Simulation summary

formula & space group & method & remark & result \\
\hline
TiMg$_{2}$ & P6/mmm, No. 191 & EAM (force field) & without LO-TO splitting & highest optical phonon frequency at Γ 337 1/cm \\
BaPbIn2N2 & Imma & PET-OMAD-S (machine-learned potential) & - & mean atomic volume 21.7 A^3/atom \\